- Mo$_3$Si (trimolybdenum silicide) (Pm-3n), diffusion of interstitial O: RPBE + harmonic transition-state theory on rescaled r²SCAN geometries and vibrations (remark: not checked against measurements) log₁₀ D (D in m²/s) at 100 °C -16.7, log₁₀ D (D in m²/s) at 400 °C -12.2, log₁₀ D (D in m²/s) at 800 °C -10.1, diffusion activation energy Q (from the slope of the Arrhenius plot at 400 °C) 0.75 eV, base-10 logarithm of the Arrhenius prefactor for diffusion in m²/s at 400 °C -6.6